[r2SCAN on HSE06 geometries] monoclinic zirconia (P2₁/c, #14), N(O)-Sc(Zr), charge -1, spin 1/2, on the O site with 4 Zr at a mean 2.21 Å, about C1 symmetry, nucleus: Zr with 6 O at 2.09 to 2.25 Å and 1 N at 2.21 Å, 2.21 Å from the atom with the most spin (remark: this charge is never the stable one; the sign means little, as η is near 1): C_Q(⁹¹Zr) = -24.7 MHz